Computed values

* amorphous mixed oxide of indium, gallium and zinc in the atomic proportions 2:1:1, O atom (bonded to 3 In and 1 Ga at 1.82 to 2.53 Å), no defects, quench #8: HSE06 on r2SCAN geometries (remark: such values missed their lab check; a learned potential made the glass) ¹⁷O quadrupolar coupling constant C_Q -4.57 MHz
* Si-substituted perovskite BaTiO3 (1 Si on Ti sites per 8 formula units), stress-free, space group Cm, pseudocubic axes a ≤ b ≤ c: PBEsol on r2SCAN+rVV10 geometries (remark: not checked against measurements; functionals give different forms of the perovskite cell) average Born effective charge of Si along the a axis 4.41 e, mean Born effective charge Z*bb of Si 4.13 e, mean Born effective charge Z*bb of O -2.71 e
* Al1 Ti1 in P4/mmm, L1_0 phase under (110) equibiaxial tension with the out-of-plane stress relaxed: RPBE (remark: past the first instability in r2SCAN) in-plane Cauchy stress (σ1 + σ2)/2 under 18% biaxial strain 19.5 GPa, in-plane Cauchy stress (σ1 + σ2)/2 under 20% biaxial strain 19.8 GPa, in-plane Cauchy stress (σ1 + σ2)/2 under 22% biaxial strain 19.9 GPa, in-plane Cauchy stress (σ1 + σ2)/2 under 24% biaxial strain 19.8 GPa, in-plane Cauchy stress (σ1 + σ2)/2 under 26% biaxial strain 19.5 GPa
* wurtzite AlN in P63mc, Si on Al's site next to Ti on Al's site, charge -1, spin 3/2, about C1 symmetry: r2SCAN on HSE06 geometries net unpaired spin on all aluminum atoms combined 0.58 electrons, net unpaired spin on all nitrogen atoms combined 0.56 electrons, net unpaired spin on all silicon atoms combined 0.04 electrons, net unpaired spin on all titanium atoms combined 1.82 electrons